DFT results

| Crystal | System | Theory | Remark | Portion of the band attributable to the stated motion [%] |
|---|---|---|---|---|
| amorphous SiO2 with 4.1 OH per nm² | band of the symmetric Si-O stretch of O bonded to two Si (mixed with the Si-C stretch of CH2 bonded to C and Si; the lower in wavenumber of 2 such; one mode per cell) at the reacting site after the step O-H* + O-Si(nPr)Cl2* → (O)2Si(nPr)Cl* + HCl (earlier: Si(nPr)Cl3 binds at O-H and loses Cl as HCl), 1.5 nm² cell | r2SCAN+rVV10 | one small patch, and a learned potential made the glass; the product may have lower forms; less sure, as it couples to atoms that were held | 34 |